First-principles data

compound, system, functional, remark, σ_max (total electron-impact ionization) [Å²]
gaseous ZnMe(OPh), name: methyl(phenoxo)zinc, binary-encounter-Bethe (BEB) theory on G0W0 levels//ωB97X-D3(BJ), this method missed its lab check, 21.6